Simulation summary

MgTi$_{4}$N$_{5}$ (space group I4/m) by phonons alone in r2SCAN, at 300 K => electron MFP at 300 K (r²SCAN, incl. SOC correction if any) 5.2 nm, ρ$_{ph}$(300 K) 24.20 uOhm cm
CuGeAsTe (space group R3m) by the Boltzmann equation for a metal (on r2SCAN's electron-phonon coupling, with PBEsol's spin-orbit correction) => electron MFP at 300 K (r²SCAN, incl. SOC correction if any) 8.4 nm, phonon-limited electrical resistivity at 300 K (r2SCAN, including any spin-orbit correction) 55.04 uOhm cm, electrical resistivity of a square nanowire 8 nm wide at 300 K (r2SCAN, with any SOC correction) 94.0 uOhm cm, Drude relaxation time at 300 K (r2SCAN, with any spin-orbit correction) 15.4 fs, ρ$_{max}$/ρ$_{min}$ over directions (r2SCAN, SOC-corrected where applicable) 1.49, ρ$_{ph}$(300 K) along the best-conducting direction (r2SCAN, SOC-corrected where applicable) 48.97 uOhm cm
ZnIn$_{5}$S$_{8}$ (space group F$\bar{4}$3m) by phonons alone in r2SCAN, at 300 K => electron MFP at 300 K (r²SCAN, incl. SOC correction if any) 5.2 nm, phonon-limited electrical resistivity at 300 K (r2SCAN, including any spin-orbit correction) 72.28 uOhm cm
Sn$_{3}$Te (space group P4/mmm) by the Boltzmann equation for a metal (on r2SCAN's electron-phonon coupling, with PBEsol's spin-orbit correction) => electron MFP at 300 K (r²SCAN, incl. SOC correction if any) 7.2 nm, ρ$_{ph}$(300 K) 23.43 uOhm cm, electrical resistivity of a square nanowire 8 nm wide at 300 K (r2SCAN, with any SOC correction) 25.8 uOhm cm, Drude relaxation time at 300 K (r2SCAN, with any spin-orbit correction) 5.2 fs, ρ$_{max}$/ρ$_{min}$ over directions (r2SCAN, SOC-corrected where applicable) 1.24, ρ$_{ph}$(300 K) along the best-conducting direction (r2SCAN, SOC-corrected where applicable) 20.45 uOhm cm
Zr$_{2}$SiSb$_{3}$ (space group P$\bar{4}$m2) by the Boltzmann equation for a metal (on r2SCAN's electron-phonon coupling, with PBEsol's spin-orbit correction) => electron MFP at 300 K (r²SCAN, incl. SOC correction if any) 9.8 nm, phonon-limited electrical resistivity at 300 K (r2SCAN, including any spin-orbit correction) 32.61 uOhm cm, electrical resistivity of a square nanowire 8 nm wide at 300 K (r2SCAN, with any SOC correction) 50.0 uOhm cm, Drude relaxation time at 300 K (r2SCAN, with any spin-orbit correction) 14.6 fs, ρ$_{max}$/ρ$_{min}$ over directions (r2SCAN, SOC-corrected where applicable) 5.81, ρ$_{ph}$(300 K) along the best-conducting direction (r2SCAN, SOC-corrected where applicable) 23.61 uOhm cm
Na$_{4}$HgIn$_{3}$ (space group P$\bar{4}$m2) by the Boltzmann equation for a metal (on r2SCAN's electron-phonon coupling, with PBEsol's spin-orbit correction) => electron MFP at 300 K (r²SCAN, incl. SOC correction if any) 10.1 nm, ρ$_{ph}$(300 K) 28.65 uOhm cm, electrical resistivity of a square nanowire 8 nm wide at 300 K (r2SCAN, with any SOC correction) 53.2 uOhm cm, Drude relaxation time at 300 K (r2SCAN, with any spin-orbit correction) 12.1 fs, ρ$_{max}$/ρ$_{min}$ over directions (r2SCAN, SOC-corrected where applicable) 1.31, ρ$_{ph}$(300 K) along the best-conducting direction (r2SCAN, SOC-corrected where applicable) 26.36 uOhm cm
ZrGeSb (space group P4/nmm) by the Boltzmann equation for a metal (on r2SCAN's electron-phonon coupling, with PBEsol's spin-orbit correction) => electron MFP at 300 K (r²SCAN, incl. SOC correction if any) 8.5 nm, ρ$_{ph}$(300 K) 24.55 uOhm cm, electrical resistivity of a square nanowire 8 nm wide at 300 K (r2SCAN, with any SOC correction) 39.1 uOhm cm, Drude relaxation time at 300 K (r2SCAN, with any spin-orbit correction) 10.6 fs, ρ$_{max}$/ρ$_{min}$ over directions (r2SCAN, SOC-corrected where applicable) 4.32, ρ$_{ph}$(300 K) along the best-conducting direction (r2SCAN, SOC-corrected where applicable) 18.26 uOhm cm
Sc$_{5}$GeS$_{4}$ (space group I4/m) by phonons alone in r2SCAN, at 300 K => electron MFP at 300 K (r²SCAN, incl. SOC correction if any) 5.7 nm, ρ$_{ph}$(300 K) 24.47 uOhm cm